crystal; symmetry; method; result
monoclinic PtIBr; P21/c; r2SCAN+D4; "volumetric mass density 7.36 g cm⁻³; E_hull (compound itself excluded from the hull) 14 meV/atom"
LiCu3O4; P-1; r²SCAN; "volumetric mass density 5.50 g cm⁻³; E_hull (compound itself excluded from the hull) 34 meV/atom; atomization energy per atom 4.07 eV/atom; total density of states (TDOS) at E_F 0.30 per eV per atom"